Simulation summary

fluorinated m-HfO2(-111) slab with 18.3 F atoms per nm² of surface, F atom (bonded to Mo; F-Mo 1.81 Å) of intact adsorbed MoF6, θ = 0.76 nm⁻²; PBEsol ΔSCF on r²SCAN+rVV10 geometries (remark: its lab check passed, but had no case like this; the surface is metastable, as it has a lower form; a bond of the surface opens; less sure, as electrons probably drifted into a level that the hole pulls down); F 1s binding energy (referenced to the vacuum level of the adsorbate-free surface, calibrated to one measured line): 693.42 eV
hydroxylated monoclinic ZrO2(-111), with 4.5 bridging OH per nm², F atom (bonded to Cl) of intact adsorbed ClF3, coverage 0.75 per nm²; PBEsol ΔSCF on r²SCAN+rVV10 geometries (remark: its lab check passed, but had no case like this; at best metastable, as a reacted form is lower; less sure, as electrons probably drifted into a level that the hole pulls down); F 1s binding energy (referenced to the vacuum level of the adsorbate-free surface, calibrated to one measured line): 688.73 eV
clean (0001) surface of β-Si3N4, F atom (bonded to Si of the surface; F-surface Si 1.58 Å) of reacted SF6 (split into F2S (on N) and 4 × F (on Si)), θ = 0.67 nm⁻²; HSE06 ΔSCF on r²SCAN+rVV10 geometries (remark: its lab check passed, but had no case like this; the surface is metastable, as it has a lower form; other products may be lower); F 1s binding energy (referenced to the vacuum level of the adsorbate-free surface, calibrated to one measured line): 691.14 eV
adsorbate-free (100) surface of Si0.5Ge0.5 with p(2×2)-ordered tilted dimers, F atom (bonded to Si of the surface) of reacted WF6 (split into F5W (on Ge and Si) and F (on Si)), θ = 0.82 nm⁻²; r²SCAN ΔSCF on r²SCAN+rVV10 geometries (remark: its lab check passed, but had no case like this; one random arrangement of the alloy; other products may be lower; less sure, as electrons probably drifted into a level that the hole pulls down); F 1s binding energy (referenced to the vacuum level of the adsorbate-free surface, calibrated to one measured line): 690.28 eV
bare, unpassivated (1-102) surface of the α polymorph of Al2O3, F atom (bonded to Al of the surface; accepting an H bond from O) of reacted HF (split into F (on Al) and H (on O)), θ = 0.82 nm⁻²; HSE06 ΔSCF on r²SCAN+rVV10 geometries (remark: its lab check passed, but had no case like this; other products may be lower); F 1s binding energy (referenced to the vacuum level of the adsorbate-free surface, calibrated to one measured line): 689.60 eV